Simulation summary

Ca2SeSO6 in Pmn2_1, +1.2% biaxial strain in the (001) plane / PBE / calculated band-gap energy: 4.2 eV
Al2GaP3 in I-4m2, +2% biaxial strain in the (100) plane / PBEsol / c: 16.70 Å / D_calc: 2.864 g/cm³ / average nearest-neighbor distance: 2.376 Å / minimum first-shell distance around Al: 2.376 Å / maximum first-shell Al–neighbour separation r_max: 2.401 Å / perpendicular strain ε_⊥ along the (100) normal: -1.133 %